DFT results

According to HSE06, Au2ZnSiS4 in No. 121 has a mean electron effective mass of 0.18 electron masses.
According to mBJ, CdHgMg4S6 in No. 156 has a mean electron effective mass of 0.37 electron masses.
According to GGA-PBEsol, Mg4InGaNb2N8 in Pm has a mean electron effective mass of 1.46 electron masses.
According to HSE06, LaCuO2 in No. 194 has a mean electron effective mass of 0.77 electron masses.
At the optB86b-vdW level, ZrSn2S2Se4 in No. 12 (remark: doubtful: the gap is so narrow that the bands may be inverted) shows a mean electron effective mass of 0.89 electron masses.
At the AM05 level, AsInO3 in No. 33 shows a mean electron effective mass of 0.97 electron masses.
At the LDA+SOC level, AlGaSe5 in No. 82 (remark: doubtful) shows a mean electron effective mass of 0.20 electron masses.
According to OFR2, Cs3RbAu2AsP in No. 6 has a mean electron effective mass of 0.40 electron masses.
According to r²SCAN, CsRbLi2Se2 in P4mm has a mean electron effective mass of 0.30 electron masses.
According to HLE17, HfZrN2O in I4mm (remark: doubtful) has a mean electron effective mass of 0.41 electron masses.
According to WC, La2InGaO6 in No. 148 has a mean electron effective mass of 0.50 electron masses.
At the LDA level, RbScTe2 in No. 164 shows a mean electron effective mass of 0.60 electron masses.
At the MS0 level, LiTaOsGe in F-43m shows a mean electron effective mass of 0.35 electron masses.
At the r²SCAN+SOC level, GaAl2BSb4 in No. 6 shows a mean electron effective mass of 0.21 electron masses.
At the HLE17 level, LiHfIrGe in F-43m shows a mean electron effective mass of 0.35 electron masses.
At the r²SCAN level, AuAlS2 in No. 122 shows a mean electron effective mass of 0.20 electron masses.